{"formula": "AgIn12Bi6", "sg": "R-3, No. 148", "xc": "r2SCAN+rVV10", "Ag 4d orbital occupancy per atom": 9.8, "centroid of the occupied Ag 4d PDOS (E_F = 0) [eV]": -5.07, "In 5s orbital occupancy per atom": 1.3, "centroid of the occupied In 5s PDOS (E_F = 0) [eV]": -4.76, "In 5p orbital occupancy per atom": 1.7, "Bi 6s orbital occupancy per atom": 1.8}
{"formula": "Ra2Eu(BO3)2", "sg": "C2/m, No. 12", "xc": "r2SCAN", "electric field gradient V_zz at B [×10²¹ V/m²]": 2.62, "η of the EFG at B": 0.04, "absolute value of the nuclear quadrupole coupling constant of boron [MHz]": 2.57, "frequency of the uppermost B NQR line [MHz]": 1.29}
{"formula": "Sc3MnPt4", "sg": "P4/mmm, No. 123", "xc": "r2SCAN", "Sc 3d orbital occupancy per atom": 1.8, "centroid of the occupied Sc 3d PDOS (E_F = 0) [eV]": -3.10, "Mn 3d orbital occupancy per atom": 5.4, "centroid of the occupied Mn 3d PDOS (E_F = 0) [eV]": -3.56, "Pt 5d orbital occupancy per atom": 9.1, "centroid of the occupied Pt 5d PDOS (E_F = 0) [eV]": -3.76}
{"formula": "Cu3Si", "sg": "Cmcm, No. 63", "xc": "r2SCAN", "ρλ along the worst axis [×10⁻¹⁶ Ω m²]": 12.2}
{"formula": "HgIn4As4Se", "sg": "R3m, No. 160", "xc": "HSE06 with spin–orbit coupling", "conduction-band effective mass [mₑ]": 0.03}
{"formula": "PuHCl", "sg": "R-3m, No. 166", "xc": "r2SCAN+rVV10", "Pu-projected spin moment magnitude from a calculation with spin-orbit coupling [μ_B]": 4.25}
{"formula": "C8H12N2O2", "sg": "P21/c, No. 14", "xc": "r2SCAN+rVV10", "energy spacing of the two uppermost valence bands [eV]": 0.00}
{"formula": "Sb4O2S3", "sg": "P-1, No. 2", "xc": "r2SCAN+rVV10", "bulk modulus under hydrostatic loading [GPa]": 15.0}
{"formula": "Ag2In2Te3S", "sg": "C2", "xc": "r2SCAN+rVV10", "Ag 4d orbital occupancy per atom": 9.9, "band center ε_4d − E_VBM of occupied Ag states [eV]": -3.66, "In 5s orbital occupancy per atom": 1.1, "band center ε_5s − E_VBM of occupied In states [eV]": -6.27, "In 5p orbital occupancy per atom": 1.7, "Te 5s orbital occupancy per atom": 1.7}
{"formula": "CuSeO3", "sg": "P21/c, No. 14", "xc": "r2SCAN+U", "Bader volume averaged over Cu sites [Å³]": 9.9, "Bader volume averaged over Se sites [Å³]": 16.1, "Bader volume averaged over O sites [Å³]": 13.8}
{"formula": "HfNbMoIr", "sg": "F-43m", "xc": "r2SCAN", "L*": 81, "a*": 0.00, "colour coordinate b*": -5, "CIELAB chroma C*": 5}
{"formula": "SrYF5", "sg": "C2/c, No. 15", "xc": "GW (G₀W₀@r2SCAN)", "calculated band gap E_g [eV]": 11.57}
{"formula": "AsTe", "sg": "Fm-3m", "xc": "r2SCAN+rVV10", "interband contribution to ε_2 at 3 eV": 2.0, "interband contribution to ε_2 at 5 eV": 0.35}
{"formula": "RhIrB", "sg": "P21/m, No. 11", "xc": "r2SCAN", "C11 [GPa]": 495, "C12 [GPa]": 209, "C13 [GPa]": 161, "C22 [GPa]": 451, "C23 [GPa]": 166, "C33 [GPa]": 478}
{"formula": "CaZrN2", "sg": "R-3m, No. 166", "xc": "r2SCAN", "effective mass of conduction electrons within the a–b plane [mₑ]": 0.31, "effective electron mass in the c direction [mₑ]": 0.32}
{"formula": "C6H5OF", "sg": "P21, No. 4", "xc": "r2SCAN+rVV10", "conduction-band effective mass [mₑ]": 2.90}